| Compound | Case | Functional | Remark | Segregation energy, E$_{seg}$, with respect to the most stable bulk site in Rh (negative for attraction) [eV] |
|---|---|---|---|---|
| Si diffusion along the Σ11 (113)[1-10] symmetric tilt grain boundary in fcc Rh | - | DFT (r2SCAN) | this method missed its lab check | -0.29 |
| S diffusing along the Rh(111)/TiN(111) CSL interface (N termination) | coincidence-site match of 16:13 surface cells, θ = 13.9°, TiN strain -0.4%, -0.4% | RPBE | the same calculation in r2SCAN missed its lab check; an idealized interface | -1.32 |